First-principles data

| formula | symmetry | theory | incompressibility [GPa] |
|---|---|---|---|
| In₂AgTe₃I | Cm, No. 8 | r2SCAN+rVV10 | 24 |
| FeSm₂Ge₄ | Amm2, No. 38 | GGA-PBEsol | 91 |
| Cr₂VC₂ | Cmcm, No. 63 | GGA-PBEsol | 316 |
| AlNi₃Sc₃ | Cmcm, No. 63 | r²SCAN | 112 |
| LaPdPt3B | P6/mmm | r²SCAN | 175 |
| SnTi₄ | P2₁/m, No. 11 | r²SCAN | 111 |
| BeZnGe₂N₄ | I4̄2m, No. 121 | r²SCAN | 202 |
| Sn₈FePr₄ | Pmm2, No. 25 | r²SCAN | 59 |
| AlPd₂Y | P6₃/mmc, No. 194 | r²SCAN | 113 |
| Pb₃O₄ | Pbam, No. 55 | r2SCAN+rVV10 | 54 |
| Zr2Zn2Al | Cmmm | r²SCAN | 114 |
| NiLaCa | Cmcm, No. 63 | r²SCAN | 31 |